Zr2Fe (space group I4/mcm); BLYP (remark: doubtful: it includes the strain energy of another functional's geometry); ΔE_f: -0.14 eV atom⁻¹
WMoSe4 (space group Pmma); r²SCAN+rVV10 (remark: doubtful: it includes the strain energy of another functional's geometry); ΔE_f: -0.67 eV atom⁻¹
CdHgS2 (space group R3m); PBEsol (remark: doubtful: it includes the strain energy of another functional's geometry); ΔE_f: -0.42 eV atom⁻¹
alpha-PbO, two-dimensional (2D) nanosheet, thickness 1 layer; SevenNet-l3i5 (machine-learned potential) (remark: doubtful: it includes the strain energy of another functional's geometry); ΔE_f: -1.11 eV atom⁻¹
Sc2AlGaO6 (space group R3); MACE-MPA-0 (machine-learned potential); ΔE_f: -3.09 eV atom⁻¹
CoNi2Cu (space group P4mm); PET-OMat-S (machine-learned potential); ΔE_f: 0.05 eV atom⁻¹
ZrHf2Ta2N5 (space group Imm2); PET-MAD-S 1.6 (machine-learned potential); ΔE_f: -1.56 eV atom⁻¹
Na12Au2CuAgO8 (space group Amm2); MACE-MPA-0 (machine-learned potential); ΔE_f: -1.18 eV atom⁻¹
Ba2Se3S (space group Pc); MACE-MPA-0+D3(BJ) (machine-learned potential); ΔE_f: -1.46 eV atom⁻¹
In4AsPSb2 (space group Pm); PBE+D2 (remark: doubtful: it includes the strain energy of another functional's geometry); ΔE_f: 0.14 eV atom⁻¹
RuCoAl2 (space group P4/mmm); PBEsol; ΔE_f: -0.60 eV atom⁻¹
In2CTe (space group R3m); PET-OMAD-S+D3(BJ) (machine-learned potential); ΔE_f: 0.53 eV atom⁻¹
Ta3Nb (space group Fm-3m); MACE-MPA-0 (machine-learned potential); ΔE_f: 0.00 eV atom⁻¹
SnCuO2 (space group P4mm); MACE-MPA-0 (machine-learned potential) (remark: doubtful: it includes the strain energy of another functional's geometry); ΔE_f: -0.94 eV atom⁻¹
Ti7C2N5 (space group C2/m); RPBE; ΔE_f: -1.55 eV atom⁻¹
1T-PtSe2 (space group P-3m1), sheet, 1 layer; r2SCAN (remark: doubtful: it includes the strain energy of another functional's geometry); ΔE_f: -0.43 eV atom⁻¹